| Compound | Space group | Method | Volume per atom [Å^3/atom] |
|---|---|---|---|
| rhombohedral Mn-Co compound Mn2Co3 | R-3m, No. 166 | DFT (r2SCAN) | 12.0 |